Computed values

Task: estimate the PBEsol result for ReCo2Ge (space group Fm-3m).
Answer: volume 12.2 Å³/atom

Task: estimate the PBEsol result for InAl3SbAs3 (space group P3m1) (-2% biaxial strain in the (0001) plane).
Answer: volume 24.9 Å³/atom

Q: What does PBEsol give for Pd2AgCu2In (space group P-6m2, #187) (at 16 gigapascals)?
A: The volume is 13.6 Å³/atom.

Task: estimate the PET-OMAD-S (machine-learned potential) result for Ta2V3W (space group R-3m, #166) ((11-20) plane strained biaxially by -2%).
Answer: volume 14.9 Å³/atom

Task: estimate the PBEsol result for SbAl4PAs4 (space group Imm2, #44) (at 6 gigapascals).
Answer: volume 22.3 Å³/atom

Q: What does PBEsol give for Ga3Al5N7As (space group P3m1, #156)?
A: The volume is 12.1 Å³/atom.

Q: What does PET-OMAD-S (machine-learned potential) give for Ta2Co3NiSi6 (space group R3m, #160) (at 12 gigapascals)?
A: The volume is 12.9 Å³/atom.

Task: estimate the GFN1-xTB (tight binding) result for Ge3Si2C (space group P3m1, #156) (uniaxial [0001] strain of +3%).
Answer: volume 20.1 Å³/atom